When rhombohedral Li1 S2 Y1 [#166] is calculated with r2SCAN meta-GGA, the electronic dielectric constant is 5.30, the wavenumber of the lowest optical phonon at the Γ point is 141 cm^-1 and the highest Γ-point phonon frequency including LO–TO splitting is 361 cm^-1.
When Ta2B2O7(C2O4) [Cm] is calculated with DFT (PBE), the electronic dielectric constant is 2.74, the wavenumber of the lowest optical phonon at the Γ point is 32 cm^-1, the highest Γ-point phonon frequency including LO–TO splitting is 1734 cm^-1, the summed width of the hyperbolic frequency windows is 798 cm^-1 and the frequency of the softest polar mode is 32 cm^-1.
When rhombohedral K1 Lu1 O2 [#166] is calculated with HSE06 hybrid DFT, the electronic dielectric constant is 3.24, the wavenumber of the lowest optical phonon at the Γ point is 101 cm^-1 and the highest Γ-point phonon frequency including LO–TO splitting is 527 cm^-1.
We ran r2SCAN meta-GGA on tetragonal zinc tetracyanonickelate(II) [#129] and found that its electronic dielectric constant is 2.83, its wavenumber of the lowest optical phonon at the Γ point is 57 cm^-1 and its highest Γ-point phonon frequency including LO–TO splitting is 2264 cm^-1.